Calculated properties

crystal; symmetry; theory; result
ordered CsGeCl1.5Br1.5; Cm, #8; PET-OMat-S (machine-learned potential); incompressibility 8 GPa
TiMnO4; Cmmm; SevenNet-l3i5 (machine-learned potential); incompressibility 216 GPa
W2MoTaS8; P-6m2; GFN1-xTB (tight binding); "elastic tensor component C33 88.78 GPa; elastic tensor component C44 8.01 GPa"
BiGa2LaO6; I-42m, #121; DFT (PBE); E_form -2.01 eV/atom